Simulation summary

(110)-oriented half-Heusler MgPtSb surface [F-43m], 9.0 Å film by PET-OMAD-S (machine-learned potential) → E_surf 1.0 J m-2
InGa2SbAs2 [P3m1], (11-20) surface, 6.4 Å film by MACE-MPA-0 (machine-learned potential) → E_surf 0.5 J m-2
(110)-oriented B2 ruthenium aluminide surface, 8.4 Å film by DFT (PBE) → E_surf 2.2 J m-2
(001)-oriented orthorhombic indium monosulfide surface, 5.9 Å film by DFT (LDA) (remark: doubtful: it includes the strain energy of another functional's geometry) → E_surf 0.8 J m-2